DFT results

Calculations on B2 CoFe with SCAN yield a magnetic moment of 2.40 μ_B/atom. When CoFe (Pm-3m) is measured, the saturation moment per atom is 2.35 μB (CsCl type (B2), atomically ordered).
Calculations on Cd2Fe3Si (R-3m) (+1.6% biaxial strain in the (0001) plane) with WC yield a magnetic moment of 1.04 μ_B/atom.
Calculations on Heusler MnPd₂In ((001)-plane biaxial strain: +1.5%) with r²SCAN+SOC yield a magnetic moment of 1.11 μ_B/atom.
Calculations on TiAg₂ (I4/mmm) with PBEsol+SOC yield a magnetic moment of 0.16 μ_B/atom.
With PBE0, we obtain for cubic MnZrF6 (Fm-3m) (+1% biaxial strain in the (001) plane) a magnetic moment of 0.62 μ_B/atom.
Calculations on NbVMn2 (Fm-3m) (on the lattice of NbVMo2) with vdW-DF-C09 (remark: doubtful) yield a magnetic moment of 0.13 μ_B/atom.
With r²SCAN, we obtain for Gd₃Cu₂AgO₆ (C2/m) a magnetic moment of 1.75 μ_B/atom.
Calculations on Co₃NiMn₄ (Im3̄m) with r²SCAN yield a magnetic moment of 2.14 μ_B/atom.
Calculations on Ba₂MnZn₂As₂O₂ (I4/mmm) ((001)-plane biaxial strain: +1%) with r²SCAN yield a magnetic moment of 0.54 μ_B/atom.
Calculations on CsCl-type MnPd ((001)-plane biaxial strain: +2.4%) with r²SCAN (remark: not the ground state) yield a magnetic moment of 2.27 μ_B/atom.
Calculations on CoNi₃S₄ (P4̄3m) with optB88-vdW yield a magnetic moment of 0.18 μ_B/atom.
Calculations on AlCo₂Ni (P4/mmm) with WC yield a magnetic moment of 0.71 μ_B/atom.
Calculations on Sr₂MnTeO₆ (Fm3̄m) with r²SCAN (remark: not the ground state) yield a magnetic moment of 0.50 μ_B/atom.
Calculations on Pt₂NiIn (P4/mmm) with WC yield a magnetic moment of 0.15 μ_B/atom.
With r²SCAN-L, we obtain for Hf₂CrN (R3̄m) a magnetic moment of 0.81 μ_B/atom.
With LDA, we obtain for Pt7Ni2 (P-31m) a magnetic moment of 0.35 μ_B/atom.